Calculated properties

When an ordered monolayer of the phosphonic acid C11H23O3P (R-PO(OH)2 → RPO3H* + ½ H2, R = undec-10-enyl) on pristine Co(0001) (3.81 molecules per nm², 1 per cell) is calculated with r2SCAN+rVV10 on rev-vdW-DF2 geometries (remark: not checked against measurements; uncertain by about 0.2 μB), the spin moment of the ferromagnetic slab after coating minus that before is 0.4 μB per molecule.